Computed values

According to BEEF-vdW on rescaled rev-vdW-DF2 geometries, subsurface C_i in TiSi2(111) (C54 phase, Si termination) (axes a < b < c, 1.5 C atoms/nm², most stable site up to 2.15 Å deep) (remark: the same calculation in rev-vdW-DF2 missed its lab check on pure metals; the clean surface is partly reconstructed; a host atom moved far off its site; reference state: a host atom moved far off its site) has a ΔE relative to on-surface C of 0.86 eV.